Task: estimate the OFR2 result for Hf2AlN MAX phase (P63/mmc).
Answer: energy of formation -1.22 eV/atom

Task: estimate the LDA result for triclinic Rb2SiSe3 (P-1, No. 2) (remark: doubtful: it includes the strain energy of another functional's geometry).
Answer: energy of formation -0.95 eV/atom

Task: estimate the MACE-MPA-0 (machine-learned potential) result for cubic Co3NbS4 (P-43m, No. 215) (remark: not the ground state; without LO-TO splitting).
Answer: top optical phonon 397 cm-1

Task: estimate the HSEsol result for tetragonal GaCu2Ag4 (I4/mmm, No. 139).
Answer: density of states within about 0.2 eV of the Fermi level 0.223 states/eV per atom